Crystal; Symmetry; System; Functional; Remark; Result; lab value
NbRh; P4/mmm; (101) surface, 9.1 Å film; HSE12s+SOC; -; theoretical bandgap 0.00 eV; bulk NbRh (L1_0, P4/mmm): band gap = 0 eV (a metal, no gap)
trigonal Pd2Cu7(0001); P-31m, No. 162; 12.5 Å thin film; MEAM (force field); -; specific surface energy 0.97 J/m2; -
tetragonal Zr4CN3; P4/mmm, No. 123; point defect S_C, site fraction 1/4; SOGGA11; -; density of states N(E) averaged over approximately EF ± 0.4 eV 0.308 states/eV per atom; -
TaPt; Pmma; (001) surface, 5.0 Å film; PBEsol; -; vacuum work function 4.27 eV; -
orthorhombic Sc3InAl2N6; Pmmm, No. 47; point defect Sc_In^0, vs. pure elements, 48 atoms/cell; vdW-DF3-opt1; doubtful: it includes the strain energy of another functional's geometry; energy of formation -5.06 eV; -
La2Ni2GeSi; P-6m2; (11-20) surface, 8.1 Å film; MACE-MPA-0 (machine-learned potential); -; specific surface energy 1.16 J/m2; -
orthorhombic CaGe2O5; Pbam, No. 55; point defect C_O (site 3 of 4), site fraction 1/20; SevenNet-l3i5 (machine-learned potential); -; substitution energy E_sub 6.67 eV; -
trigonal ordered In0.75Al0.25As(11-20); P3m1, No. 156; 8.4 Å thin film; PET-OMAD-S (machine-learned potential); -; specific surface energy 0.50 J/m2; -
PdAgCu4Sn2; Pm; neutral Pd-on-Ag antisite, 32-atom cell; r2SCAN; -; "mean outward displacement of first-shell atoms from the defect site -0.032 Å; maximum host-atom displacement 0.088 Å"; -
cubic quadruple perovskite Mn7CdO12; -; point defect v_Mn^0 (6-fold site), 40 atoms per supercell; r2SCAN+rVV10; -; "density of states N(E) averaged over approximately EF ± 0.4 eV 0.132 states/eV per atom; spin polarization ratio near the Fermi energy 99.97 %; net spin magnetisation per cell 47 Bohr magnetons; max. atomic spin moment ms 3.434 Bohr magnetons"; -
La6Ge3I5; P-1; neutral La vacancy (next to 4 Ge and 2 I), 28-atom cell; mBEEF; -; density of states N(E) averaged over approximately EF ± 0.4 eV 0.329 states/eV per atom; -
monoclinic ordered Al0.5Ga0.5Te0.25Se0.25S0.5; Cm, No. 8; -; r2SCAN+D3(BJ); -; volume 24.7 A^3/atom; -
W2FeB2; P4/mbm; Se substituting for B, 1 in 12; r2SCAN; -; substitution energy E_sub 5.42 eV; -
CaMgP2Se6; -; point defect Mg_P^0 in a sheet, 30 atoms per supercell; PBEsol; -; "height difference Δz between the highest and lowest atoms 3.650 Å; mean outward displacement of first-shell atoms from the defect site 0.321 Å; maximum host-atom displacement 0.436 Å"; -
trigonal ordered In0.5Ga0.5Se0.25Te0.75; P3m1, No. 156; -; r2SCAN+D3(BJ); -; "cell parameter a 4.115 Å; c-axis lattice parameter 17.31 Å"; -
tetragonal Sr3BiS4(100); I4/mmm, No. 139; 15.0 Å thin film; PBEsol; -; specific surface energy 0.37 J/m2; -